compound  space group  case  method  remark  DOS near EF (about ±0.2 eV) [states/eV per atom]
KGeO3  No. 99  lattice fixed to that of KSnO3  r²SCAN-L  doubtful: the average over energy may be far from the value at the Fermi level itself, and can even change the other way  1.813